DFT results

Ru(0001), with a quarter layer of O in hcp hollows (2×2), surface Ru atom (bonded to H, O and 9 Ru; 1.1 Å below the adsorbate-free surface's top heavy atom; one of 2 alike) beside reacted B2H6 (split into B2H5 (on Ru) and H (on Ru)), coverage 0.99 per nm² / PBEsol ΔSCF on r2SCAN+rVV10 geometries (remark: its lab check passed, but had no case like this; other products may be lower) / ruthenium 3d5/2 electron binding energy below the Fermi level after calibration against a single experimental peak 280.06 eV / XPS chemical shift of Ru 3d5/2 from the substrate component 0.07 eV
bare (110) face of RuAl, surface Ru atom (bonded to 6 Al and 4 Ru, and to 2 C of the adsorbate; 0.2 Å above the adsorbate-free surface's top heavy atom) beside intact adsorbed NiCp2, 1.00 nm⁻² coverage / RPBE ΔSCF on r2SCAN+rVV10 geometries (remark: its lab check passed, but had no case like this; partly dissociated, with a bond stretched by over 18%; its calibration, in a metal, may not carry over) / ruthenium 3d5/2 electron binding energy below the Fermi level after calibration against a single experimental peak 278.96 eV